Calculations on Ge2Te3 [R-3m] with DFT (r2SCAN) yield a magnetization M of 0.00 Bohr magnetons per atom. With DFT (LDA), we obtain for Tc3MoSc2 [#194] a magnetization M of 0.00 Bohr magnetons per atom. Calculations on GdFe3O6 [Pnma] with DFT (r2SCAN) yield a magnetization M of 0.00 Bohr magnetons per atom. Calculations on Ti2Ge [#139] with DFT (r2SCAN) yield a magnetization M of 0.00 Bohr magnetons per atom. With r2SCAN+rVV10, we obtain for ZrDySb [#139] (remark: 4f moments left out; the magnetic order is undecided) a magnetization M of 0.05 Bohr magnetons per atom. Calculations on PdNiO3 [#161] with r2SCAN+U yield a magnetization M of 0.00 Bohr magnetons per atom. With DFT (r2SCAN), we obtain for Ta3Nb2C4N [C2/m] a magnetization M of 0.00 Bohr magnetons per atom. Calculations on WN2H2 [#164] with rev-vdW-DF2 yield a magnetization M of 0.00 Bohr magnetons per atom. With r2SCAN+rVV10, we obtain for cadmium diarsenide [#14] a magnetization M of 0.00 Bohr magnetons per atom. Calculations on W5Nb3Ti2Si8N22 [#156] with DFT (r2SCAN) yield a magnetization M of 0.00 Bohr magnetons per atom. With r2SCAN+U, we obtain for Ni2La2O5 [#15] a magnetization M of 0.00 Bohr magnetons per atom. Calculations on AlTiGe [#65] with DFT (r2SCAN) yield a magnetization M of 0.00 Bohr magnetons per atom. With DFT (r2SCAN), we obtain for AlMg2B4O [#166] a magnetization M of 0.00 Bohr magnetons per atom. With DFT (r2SCAN), we obtain for Fe4MnSc [#216] a magnetization M of 2.16 Bohr magnetons per atom. With DFT (r2SCAN), we obtain for CoScB4 [#55] a magnetization M of 0.00 Bohr magnetons per atom. Calculations on TiZrMnK6O4F8 [#12] with r2SCAN+rVV10 yield a magnetization M of 0.00 Bohr magnetons per atom. With hybrid DFT (HSE06), we obtain for Mo2WAlLiO8 [#36] a magnetization M of 0.00 Bohr magnetons per atom. With DFT (r2SCAN), we obtain for Al3GaZn12Sb8Te10 [#1] a magnetization M of 0.00 Bohr magnetons per atom. With DFT (r2SCAN), we obtain for PdNa2S2 [#36] a magnetization M of 0.00 Bohr magnetons per atom. Calculations on Cu2Ba2O5 [#33] with r2SCAN+U yield a magnetization M of 0.00 Bohr magnetons per atom. Calculations on SnCu2Li [#59] with DFT (r2SCAN) yield a magnetization M of 0.00 Bohr magnetons per atom. Calculations on Be13Pd2LiB2 [#38] with DFT (r2SCAN) yield a magnetization M of 0.00 Bohr magnetons per atom. Calculations on NbTi2O [#65] with r2SCAN+rVV10 yield a magnetization M of 0.00 Bohr magnetons per atom. Calculations on BiThLaTe [#129] with DFT (r2SCAN) yield a magnetization M of 0.34 Bohr magnetons per atom. With DFT (r2SCAN), we obtain for V2CAs MAX phase a magnetization M of 0.00 Bohr magnetons per atom. With DFT (r2SCAN), we obtain for ZnKN [#194] a magnetization M of 0.00 Bohr magnetons per atom. Calculations on AlSc3O [#221] with DFT (r2SCAN) yield a magnetization M of 0.00 Bohr magnetons per atom. With DFT (r2SCAN), we obtain for CoFe2P6 [#10] (remark: the magnetic order is undecided) a magnetization M of 0.07 Bohr magnetons per atom. Calculations on TiIrBi [F-43m] with DFT (r2SCAN) yield a magnetization M of 0.00 Bohr magnetons per atom. With hybrid DFT (HSE06), we obtain for Al2AuCuTe4 [#121] a magnetization M of 0.00 Bohr magnetons per atom. With hybrid DFT (HSE06), we obtain for InZn4LiN4 [#5] a magnetization M of 0.00 Bohr magnetons per atom. Calculations on CuSrPF [#129] with r2SCAN+rVV10 yield a magnetization M of 0.00 Bohr magnetons per atom.